| Compound | Case | Theory | Remark | Reaction energy (each species adsorbed separately) [eV] |
|---|---|---|---|---|
| reaction Rh(hfac)(CO)2* + O* → Rh(CF3C(O)CC(CF3)O)(CO)2* + OH* on Rh(111) | hfac: hexafluoroacetylacetonate | RPBE//rev-vdW-DF2 | this method puts whole depositions too far uphill | 0.55 |
| surface reaction RuCl₄* + AlH₂* ⟶ AlH₂Cl* + RuCl₃* on the Al-terminated RuAl(100) slab | - | r2SCAN+rVV10//rev-vdW-DF2 | this method puts whole depositions too far uphill; a bond is so stretched that an adsorbate may be little more than its pieces | -0.48 |